Computed values

1. triclinic YLa<sub>2</sub>B<sub>3</sub>N<sub>6</sub> [P-1, #2]: r²SCAN+rVV10 E<sub>form</sub> -1.6 eV atom⁻¹
2. FeTaO4 [Pmc21]: r²SCAN magnetization allowing for noncollinear spins 0.00 T, net moment per magnetic atom from an unconstrained noncollinear calculation 0.00 Bohr magnetons
3. cubic FeIr<sub>3</sub> intermetallic [I-43m, #217]: r²SCAN maximum local moment m<sub>max</sub> 3.08 Bohr magnetons, J<sub>s</sub> 0.57 T, absolute spin polarisation at the Fermi level 7 %, energy of the lowest non-ferromagnetic order relative to the ferromagnetic state 8 meV per magnetic atom
4. tetragonal TbTiVN<sub>4</sub> (terbium titanium vanadium nitride) [P4/nmm, #129]: r²SCAN D<sub>calc</sub> 6.59 g/cm^3, signed distance to the hull of all other phases (positive above) 212 meV/atom, DOS at the Fermi level 0.36 per eV per atom
5. triclinic CrGaGeS<sub>5</sub> [P-1, #2]: r²SCAN+rVV10 E<sub>form</sub> -0.7 eV atom⁻¹
6. tetragonal MgZn<sub>2</sub>O<sub>3</sub> (magnesium zinc oxide) [I4/mmm, #139]: r²SCAN magnetization M 0.0 μB per atom
7. tetragonal MoSbO<sub>4</sub> [I4<sub>1</sub>md, #109]: r²SCAN+U E<sub>form</sub> -1.8 eV atom⁻¹
8. triclinic Cu<sub>2</sub>HfO<sub>3</sub> (copper hafnium oxide) [P-1, #2]: r²SCAN magnetization M 0.0 μB per atom
9. 1T-cobalt ditelluride: r²SCAN+D4 modulus of rigidity 24 GPa, Young's modulus (Y) 62 GPa
10. tetragonal CaCuAs (calcium copper arsenide) [P4/nmm, #129]: HSE06, on r²SCAN's cells rate of change of the HSE06 band gap with pressure -29.6 meV per GPa, HSE06 hydrostatic gap deformation potential ∂E<sub>g</sub>/∂ln V 2.10 eV
11. hexagonal AsF<sub>5</sub> (arsenic(V) fluoride) [P6<sub>3</sub>/mmc, #194], (20-21) surface: r²SCAN+rVV10 surface energy γ 0.1 J/m2
12. trigonal SrCr<sub>2</sub>As<sub>2</sub> (strontium chromium arsenide) [P-3m1, #164]: r²SCAN magnetization M 0.0 μB per atom
13. orthorhombic AlHf<sub>2</sub>O<sub>3</sub> (aluminum hafnium oxide) [Cmmm, #65]: r²SCAN computed bandgap energy 0.0 eV
14. orthorhombic TiV<sub>2</sub>O<sub>6</sub> (titanium vanadium oxide) [Pnnm, #58]: r²SCAN+U magnetization M 0.0 μB per atom
15. MoSi [P213], (210) surface: r²SCAN vacuum work function 4.5 eV
16. monoclinic ordered In<sub>0.5</sub>Ga<sub>1.5</sub>Se<sub>3</sub> [Pc, #7]: r²SCAN+rVV10 computed direct band gap 1.36 eV
17. MgHg3Te4 [P-43m]: HSE06 computed bandgap energy 0.8 eV
18. CoNi [P-3m1], double counting: fixed, bands: r2scan, kelvin: 600: r²SCAN+DMFT at 600 K with a fixed double counting, paramagnetic paramagnetic DMFT band gap 0.0 eV
19. rhombohedral Mn<sub>2</sub>Ba<sub>3</sub>As<sub>2</sub>Te<sub>2</sub> [R-3m, #166]: r²SCAN+rVV10 magnetization M 0.0 μB per atom
20. Sb4As2Te3 [P-6m2]: r²SCAN+rVV10 magnetization M 0.0 μB per atom
21. hexagonal LaAl<sub>3</sub>Te<sub>6</sub> (lanthanum aluminum telluride) [P6<sub>4</sub>22, #181]: r²SCAN+rVV10 D<sub>calc</sub> 4.88 g/cm^3, signed distance to the hull of all other phases (positive above) 46 meV/atom, cohesive energy per atom 3.87 eV atom⁻¹
22. HfNiGe [Pnma]: r²SCAN modulus of rigidity 95 GPa, Young's modulus (Y) 240 GPa
23. orthorhombic MgCu<sub>3</sub>Ge<sub>4</sub>O<sub>12</sub> [Pmma, #51]: r²SCAN+U E<sub>form</sub> -1.7 eV atom⁻¹
24. rhombohedral PdHfF<sub>6</sub> (palladium hafnium fluoride) [R-3, #148], (0001) surface: r²SCAN surface energy γ 0.5 J/m2
25. orthorhombic Rh<sub>2</sub>PdSi<sub>3</sub> (rhodium palladium silicide) [P2<sub>1</sub>2<sub>1</sub>2<sub>1</sub>, #19]: r²SCAN atomic volume 13 Å³/atom
26. Ti3CdC2 [R-3m]: r²SCAN magnetization M 0.0 μB per atom
27. monoclinic Sr<sub>3</sub>Y<sub>2</sub>P<sub>4</sub> (strontium yttrium phosphide) [C2/m, #12]: r²SCAN D<sub>calc</sub> 3.73 g/cm^3, signed distance to the hull of all other phases (positive above) 55 meV/atom, cohesive energy per atom 4.50 eV atom⁻¹
28. orthorhombic RbNdNb<sub>2</sub>O<sub>6</sub> (rubidium neodymium niobium oxide) [Pmma, #51], no spin: r²SCAN atomic volume 13 Å³/atom
29. rocksalt chromium(III) nitride: r²SCAN magnetization M 0.0 μB per atom
30. Mn2CrTe3 [Ibam], (112) surface: r²SCAN surface energy γ 0.3 J/m2
31. trigonal YAl<sub>3</sub>N<sub>4</sub> (yttrium aluminum nitride) [P3m1, #156]: r²SCAN atomic volume 12 Å³/atom
32. orthorhombic Ba<sub>10</sub>Ni<sub>5</sub>O<sub>17</sub> (barium nickel oxide) [Immm, #71]: r²SCAN modulus of rigidity 43 GPa, Young's modulus (Y) 110 GPa